Computed values

formula; system; method; remark; elastic stiffness coefficient c11 (Voigt notation) [GPa]; elastic stiffness coefficient c22 (Voigt notation) [GPa]; elastic stiffness coefficient c33 (Voigt notation) [GPa]; elastic stiffness coefficient c23 (Voigt notation) [GPa]; elastic stiffness coefficient c13 (Voigt notation) [GPa]; elastic stiffness coefficient c12 (Voigt notation) [GPa]
polar orthorhombic (Pca21) ZrO2 with Ge on 6.25% of the cation sites and Ce on 6.25% of the cation sites; 0 GPa, Zr28Ge2Ce2O64 quasirandom supercell, single configuration, single domain, 1-axis on the long axis, 3-axis on the polarization vector as defined from cubic fluorite; r2SCAN+rVV10; not checked against measurements; 289; 356; 369; 125; 105; 115